{"compound": "In4P3As", "space_group": "P3m1", "method": "PBEsol", "theoretical direct band gap [eV]": 0.270}
{"compound": "HgMg₂S₃", "space_group": "Cm", "method": "MACE-MPA-0 (machine-learned potential)", "atomic volume [Å3/atom]": 24.5}
{"compound": "La₂Zn₂GeSn", "space_group": "Amm2", "method": "HSE12s", "D(E) averaged from about 0.4 eV below to about 0.4 eV above EF [states/eV per atom]": 0.549}
{"compound": "Mg2GeO4", "space_group": "Imma", "method": "sX-LDA", "remark": "doubtful: it includes the strain energy of another functional's geometry", "energy difference ΔE with respect to the Fd3̄m phase [meV/atom]": 53.75}
{"compound": "HfZrSc₂Ga₄Sb₄", "space_group": "I4mm", "method": "LDA", "remark": "doubtful: it includes the strain energy of another functional's geometry", "E_mix (ref. HfSc₃Ga₄Sb₄ and HfZr₃Ga₄Sb₄, both I4mm) [meV/atom]": 15.97}
{"compound": "BaGd2O3", "space_group": "P-3m1", "method": "HSE06", "remark": "not the ground state", "atomic volume [Å3/atom]": 16.5}
{"compound": "ScNbGe", "space_group": "P4/nmm", "method": "HISS+SOC", "theoretical VBM–CBM gap [eV]": 0.00}
{"compound": "Ba₂ZrSnO₆", "space_group": "P4/mmm", "method": "rigid-ion Morse (force field)", "atomic volume [Å3/atom]": 14.4}
{"compound": "AgTi₄", "space_group": "I4/mmm", "system": "strained +4.5% in shear between [100] and [001]", "method": "PET-OMat-S (machine-learned potential)", "softest optical mode frequency at q = 0 (negative if unstable) [1/cm]": 89.39}
{"compound": "Cs3La3Te5S", "space_group": "Cm", "method": "r2SCAN", "remark": "doubtful", "directionally averaged hole effective mass (harmonic mean) [m_e]": 0.862}
{"compound": "CsNbO₃ (cesium niobate)", "space_group": "R3m", "method": "SevenNet-l3i5 (machine-learned potential)", "remark": "without LO-TO splitting", "ω_max(Γ) [1/cm]": 640}
{"compound": "Ba₂AuSb", "space_group": "Amm2", "method": "WC", "remark": "doubtful: it includes the strain energy of another functional's geometry", "energy difference ΔE with respect to the Fm3̄m phase [meV/atom]": 57.15}